| Crystal | Symmetry | System | Theory | Remark | Result |
|---|---|---|---|---|---|
| elementary step MoBr$_{4}$* → MoBr$_{3}$* + Br* on H-covered Mo(110) with 10.7 preadsorbed H atoms per nm² | - | 1.12 nm² surface supercell | harmonic transition-state theory on r2SCAN+rVV10//rev-vdW-DF2 | the same calculation in rev-vdW-DF2 missed its lab check on clean surfaces' barriers; it may split as it lands; may be too fast, as any rise to the separated fragments isn't counted | log10 of the forward rate constant in s⁻¹ at 200 °C 4.4; log10 of the forward rate constant in s⁻¹ at 300 °C 5.8; log10 of the forward rate constant in s⁻¹ at 400 °C 6.7 |
| bixbyite In$_{2}$O$_{3}$(111) with a bridging hydroxyl coverage of 3.4 OH/nm² | - | reaction O-H* + O-In(NMe2)2* → (O)2In(NMe2)* + HNMe2 (later ligand exchange; following O-H* + In(NMe2)3 → O-In(NMe2)2* + HNMe2; the grafted In is bonded to two O of the surface), surface cell area 1.78 nm² | rev-vdW-DF2//r2SCAN+rVV10 | r2SCAN+rVV10 missed its lab check on barriers | activation energy E$_{a}$ 0.03 eV; reverse activation energy from the adsorbed products 0.08 eV |
| Si-C bond breaking by aqueous F⁻/NH$_{4}$⁺ etchant in the Si(OSiH$_{3}$)$_{2}$(OH)-CH$_{3}$ cluster model of low-k carbon-doped oxide | - | microsolvated by 3 additional H2O, c(preassociated etchant) = 1 mol/L, direct path without an adduct | ωB97M-V/SMD//B3LYP-D4 | this method missed its lab check | reactant-complex free energy at 25 °C, referenced to the free reactants 20.0 kJ/mol; ΔG(TS) relative to separated reactants (Si–F formation, Si–C scission, H transfer, 25 °C) 175.6 kJ/mol; G$_{rel}$ of the product complex (25 °C, reference: infinitely separated reactants) -61.1 kJ/mol |
| the third transition state in the aqueous oxidation of the Ge-Se bond of GeH2(OH)-SeGeH3 (a cluster model of GeSe) by H2O2 | - | 3 further explicit waters, etchant at 1 mol/L, multistep oxidation; at this point: Ge-O forms, Ge-Se breaks and H transfer | B3LYP-D4/C-PCM | - | Ge–Se(leaving group) distance 2.558 Å; imag. freq. (abs. value) 730 cm⁻¹; bond-forming Ge–O distance 2.052 Å; ∠(forming bond, bond to LG) 80 deg |
| α-Bi$_{2}$Te$_{3}$ | - | Pd$_{\mathrm{i}}$ | DD-RSH-CAM | - | closest palladium–tellurium distance, charge state 0 2.66 Å |
| S transport along the Σ7 symmetric tilt grain boundary of fcc Rh (boundary plane (321), tilt axis [-111]) | - | - | DFT-r2SCAN | this method missed its lab check | ΔE$_{sub}$ of S relative to the most stable S state there 0.00 eV; E(S_Rh + V_Rh pair) − E(most stable S state there) 0.70 eV; S interstitial(cy) energy relative to the S ground-state configuration there 0.14 eV |
| 3C-SiC | F-43m, cubic | Cr$_{\mathrm{Si}}$, 3C polytype, charge 0, spin 1, about Td symmetry, nucleus: Si with 4 C at 1.88 to 1.89 Å, 3.09 Å from the atom with the most spin, mean of 12 alike | DD-PBE0 on HSE06 geometries | - | Voronoi spin population of the atom 0.009 electrons |
| the aqueous equilibrium [ReO3(OH)(H2O)] + C3H4O4 ⇌ [ReO3(C3H3O4)(H2O)2] | - | ligand, in any protonation state: malonate | LC-ωPBE-D3(BJ)/SMD//B3LYP-D4 with no outer waters | not checked against measurements, and ωB97M-V/SMD's mean absolute error on binding constants is 9.3 log units | base-10 logarithm of the equilibrium constant at 25 °C -3.8 |